Within LAK + Boltzmann transport with a constant mean free path, CaAu₂Ge₂ (I4/mmm) (r2SCAN structure) (remark: the same calculation in r2SCAN missed its lab check) is found to have an ordinary weak-field Hall coefficient at 295 K (negative if electron-like) (field along a) of 1.48 ×10⁻¹⁰ m³/C, an ordinary weak-field Hall coefficient at 295 K (negative if electron-like) (field along c) of -0.709 ×10⁻¹⁰ m³/C and an ordinary weak-field Hall coefficient at 295 K (negative if electron-like) (averaged over directions) of 0.752 ×10⁻¹⁰ m³/C.
Y₃Tl₅ (Cmcm) (r2SCAN structure, axes b < a < c) was studied in LAK + Boltzmann transport with a constant relaxation time (remark: the same calculation in r2SCAN missed its lab check on Hall coefficients for a constant mean free path; a component's sign depends on the scattering that is assumed), where its ordinary weak-field Hall coefficient at 295 K (negative if electron-like) (field along a) equals -0.614 ×10⁻¹⁰ m³/C, its ordinary weak-field Hall coefficient at 295 K (negative if electron-like) (field along b) equals -8.47 ×10⁻¹⁰ m³/C, its ordinary weak-field Hall coefficient at 295 K (negative if electron-like) (field along c) equals -7.40 ×10⁻¹⁰ m³/C and its ordinary weak-field Hall coefficient at 295 K (negative if electron-like) (averaged over directions) equals -5.49 ×10⁻¹⁰ m³/C.